Computed values

HfGa12 [Fm-3m, #225] | rSCAN | DOS within ~0.4 eV of EF: 0.377 states/eV per atom
Cu2B2S3Se [Pc, #7], uniaxial ε_[100] = +3%, ε⊥ = 0 | HSE | theoretical smallest direct gap: 2.656 eV | median energy of optical transitions: 6.654 eV
SrAg2Te2 [P-3m1, #164] | GGA-PBEsol | lowest ω_opt(Γ) (< 0 if imaginary): 31.49 cm-1
Ta3Os [Pm-3n, #223] | r²SCAN | V/N: 17 Å^3/atom
Ti5Te4 [I4/m] | GGA-PBEsol | DOS within ~0.2 eV of EF: 0.740 states/eV per atom
InCuAl2O4 [P-6m2, #187], uniaxial [11-20] strain of -2.25% | PET-MAD-S 1.6 (machine-learned potential) | lowest ω_opt(Γ) (< 0 if imaginary): 63.70 cm-1
Pt6ZnSb [P4/mmm, #123], (001) biaxial strain, ε∥ = +2.4%, ε⊥ = 0 | r²SCAN | DOS within ~0.2 eV of EF: 0.566 states/eV per atom | energy difference ΔE with respect to the unstrained lattice: 25.55 meV atom⁻¹ | ⟨σ∥⟩ (tension positive): 10.12 GPa
InGa2AlAs4 [P-42m, #111] | GGA-PBEsol | Voigt–Reuss–Hill shear modulus: 36.80 GPa | modulus of elasticity (Hill average): 93.19 GPa | elastic modulus C11: 98.90 GPa | elastic modulus C12: 49.39 GPa | elastic modulus C13: 49.73 GPa
ZrNbRu2Co2 [Imm2, #44] | r2SCAN+rVV10 | V/N: 14 Å^3/atom
Ta2WB6 [R-3m, #166], uniaxial [11-20] strain of -2% | MS-PBEl | DOS within ~0.2 eV of EF: 0.340 states/eV per atom | energy difference ΔE with respect to the unstrained lattice: 6.034 meV atom⁻¹ | uniaxial normal stress (compression negative): -10.68 GPa
Ir2Pb5 [C2/c, #15] | PET-OMat-S (machine-learned potential) | V/N: 25 Å^3/atom
YCuGa [C2/m] | r2SCAN+rVV10 | enthalpy of formation: -0.6 eV/atom